Computed values

Q: What does rMS-RPBEl give for orthorhombic SnAg7 (space group Fmmm, orthorhombic)?
A: The atomic volume is 18 A^3/atom.